formula & space group & theory & remark & formation energy [eV/atom] & experiment \\
\hline
CdK2SiTe4 & No. 121 & r²SCAN & - & -0.76 & - \\
SnTiCaO5 & No. 15 & MACE-MPA-0 (machine-learned potential) & doubtful: it relaxed to a cell whose proportions differ from the given one's by over 8% & -2.59 & - \\
GaZnScO4 & No. 74 & PBEsol & - & -2.39 & - \\
Co2ZnMnSe4 & No. 111 & r²SCAN & doubtful: the cells may be in different spin or electronic states, so their differences needn't come from the stated change & -0.43 & - \\
Mg2Cd4SeTe5 & P3m1 & r²SCAN-L & - & -0.72 & - \\
Al5PSb4 & No. 160 & PBEsol & - & -0.16 & - \\
Y3Sc4N7 & No. 71 & r²SCAN & - & -2.04 & - \\
PdLaGeC & No. 129 & r²SCAN+D3(BJ)-ATM & - & -0.50 & - \\
Rb2In2PbSn & P4mm & r²SCAN+rVV10 & doubtful: it includes the strain energy of another functional's geometry & -0.31 & - \\
Ba2CdSb2 & Cmc21 & r²SCAN & - & -1.08 & - \\
Rh7Ir & No. 225 & MS0 & doubtful: it includes the strain energy of another functional's geometry & 0.00 & - \\
MgBaSrPAs & No. 36 & r²SCAN & - & -1.23 & - \\
Te4O4Se3S & No. 8 & HSE06+D3(BJ) & - & -0.43 & - \\
WTaTi2N4 & No. 139 & LDA & doubtful: it includes the strain energy of another functional's geometry & -1.51 & - \\
BeHg3Te4 & I-42m & HSE06 & - & -0.32 & - \\
SnMo2N & No. 160 & HSE06 & - & 0.08 & - \\
LuSc3O6 & No. 156 & vdW-DF2 & doubtful: it includes the strain energy of another functional's geometry & -3.78 & - \\
CoPtSi & No. 129 & r²SCAN-L & - & -0.45 & - \\
CdRb2O2 & No. 139 & HSE06 & - & -1.04 & - \\
A15 Mo3Ge & - & HSE06 & - & -0.17 & formation enthalpy -21 kJ/mol, or -0.0544 eV/atom \\
PdRuHf2 & No. 225 & PET-OMat-S (machine-learned potential) & - & -0.66 & - \\
Ga2In2S3Te & No. 156 & MACE-MPA-0+D3(BJ) (machine-learned potential) & - & -0.53 & - \\
Cr2AgScO8 & No. 119 & PBEsol & - & -1.91 & - \\
CaCP2 & No. 166 & LDA & - & 0.07 & - \\